| crystal | space group | theory | result |
|---|---|---|---|
| Cs2RbAg2GaS4 | No. 14 | r2SCAN+rVV10 | formation energy from the elements -0.97 eV per atom |
| Ca2Hf3Ti3O14 | No. 15 | HSE06 | calculated minimum direct band gap 4.79 eV |